First-principles data

* cleavage of iodine from surface-bound SiHI3, with SiHI2 and I both staying adsorbed, on NbSi2(10-12) terminated by silicon: optB88-vdW//rev-vdW-DF2 (remark: the same calculation in rev-vdW-DF2 missed its lab check; the barrier may be too low, as DFT didn't follow the whole path) energy of the transition state relative to the gas-phase reactant -1.51 eV